First-principles data

Q: What does PBEsol give for a sheet of Sn3Ge3H2 (with Br for the outermost H)?
A: The work function is 5.49 eV.

Task: estimate the PBEsol result for the (110) surface of Co3Pd2 (space group I4/mmm) (5.5 Å film).
Answer: electronic DOS in a window of about ±0.2 eV centered on the Fermi energy 1.216 states/eV per atom, DOS spin polarization near EF -70.25 % and max. atomic spin moment ms 2.045 μB